First-principles data

Sr2CdZnO2Se2 (space group P3m1), at the lattice parameters of Sr2CdZnO2S2
functional: SCAN+rVV10
conduction-band effective mass: 0.23 m₀

Cu2CdSiS3Te (space group Cm)
functional: HSE06
theoretical smallest direct gap: 1.854 eV
harmonic average of the effective mass of holes over crystal directions: 0.723 m₀